Within a mean-field microkinetic model on optB88-vdW//rev-vdW-DF2 (worse than guessing on published processes), thermal ALD of Ru on Ru(0001) from Ru(PhEt)(chd), then O2, then NH3 (doses: 10 Pa for 2 s then 100 Pa for 10 s then 100 Pa for 10 s, with 5 s purges, PhEt: ethylbenzene, chd: 1,3-cyclohexadiene) (remark: this model missed its lab check; the model has no sink for the precursor's carbon, so any that stays limits growth; no growth of Ru, with solid RuO2 favoured; that may be false, as this functional puts deposition too far uphill) is found to have a net Ru growth per cycle at 100 °C of 0.00 atoms/nm².